Computed values

tetragonal Mo2N [I41/amd], scandium replacing molybdenum (Sc_Mo)
functional: optB86b-vdW on r2SCAN geometries
remark: not checked against measurements; the host's order may not be its lowest; the perfect host can distort, which makes this less sure; may not be converged with the cell's size
heat of solution of scandium (references: bulk Sc and bulk Mo): -2.38 eV

Sb atom inserted into amorphous SiBCN containing 8% H, net charge -1, Fermi energy at midgap, cell average over ground-state sites
functional: r2SCAN+rVV10 on r2SCAN geometries
remark: not checked against measurements; the glass is a bond-switching model; the guest binds to a flaw of the glass in some cells; the glass settled further in some cells; charge or spin leaves the guest in some cells; an electronic state is unsure
dissolution energy relative to bulk Sb: 1.33 eV
dissolution energy with respect to a free Sb atom: -1.46 eV

trigonal Ni2Al3 [P-3m1], tin replacing nickel (Sn_Ni), chemical potentials bounded by the elemental phases or spontaneous vacancy formation, competing compounds not considered
functional: PBEsol on r2SCAN geometries
remark: not checked against measurements
Sn impurity formation energy in the Ni-rich limit, referenced to bulk Sn: 3.02 eV
Sn impurity formation energy in the Al-rich limit, referenced to bulk Sn: 1.47 eV

tetragonal Ta4N3 [I4/mmm], rhenium replacing tantalum (Re_Ta), rocksalt superstructure with ordered vacancies, minimum over the inequivalent sites
functional: PBEsol on r2SCAN geometries
remark: not checked against measurements
heat of solution of rhenium (references: bulk Re and bulk Ta): 2.20 eV

cubic WN [Pm-3m], bound Cl–vacancy pair, with the vacancy on the N site,, 4 W and 8 N around the Cl atom, energy to form the vacancy counted, Cl2 gas as the Cl source, removed N placed in a pure N reservoir
functional: PBEsol on rescaled r2SCAN geometries
remark: not checked against measurements
solution energy without ZPE correction: 2.94 eV
solution energy E_sol with r²SCAN ZPE: 2.99 eV

cubic Ni3Si [Pm-3m], bound I–vacancy pair, with the vacancy on the Ni site,, I with 11 Ni and 1 Si neighbors, one Si leaving its site to form the antisite Si_Ni, incl. vacancy formation, μ_I from HI consumed and H2 released, μ_Ni from pure Ni
functional: r2SCAN
remark: not checked against measurements
solution energy without ZPE correction: 5.15 eV
zero-point-corrected energy of solution ΔE_sol: 5.17 eV

hexagonal VN [P-6m2], iron replacing nitrogen (Fe_N)
functional: optB86b-vdW on r2SCAN geometries
remark: not checked against measurements
Fe impurity formation energy, referenced to bulk Fe and N2: 7.81 eV

tetragonal TiAl3 [I4/mmm], sulfur interstitial defect (S_i), ground-state configuration, S adjacent to 2 Ti and 4 Al, for H2S reacting to give dissolved S and free H2
functional: r2SCAN
remark: not checked against measurements
solution energy without ZPE correction: 2.23 eV
zero-point-corrected energy of solution ΔE_sol: 2.16 eV

cubic RuAl [Pm-3m], yttrium replacing ruthenium (Y_Ru)
functional: optB86b-vdW on r2SCAN geometries
remark: not checked against measurements
heat of solution of yttrium (references: bulk Y and bulk Ru): 1.40 eV

amorphous Si3N4 with one added V atom, net charge +3, Fermi energy at midgap, cell average over ground-state sites
functional: HSE06 on r2SCAN geometries
remark: not checked against measurements; a learned potential made the glass; the guest binds to a flaw of the glass in some cells
dissolution energy with respect to a free V atom: -2.67 eV

tetragonal Ta4N5 [I4/m], bismuth interstitial defect (Bi_i)
functional: PBEsol on r2SCAN geometries
remark: not checked against measurements; it pushes an atom of Ta off its site
dissolution energy of Bi, referenced to bulk Bi: 7.62 eV

OsAl [Pm-3m], Ni on Al's site
functional: optB86b-vdW on r2SCAN geometries
remark: not checked against measurements
heat of solution of nickel (references: bulk Ni and bulk Al): 1.39 eV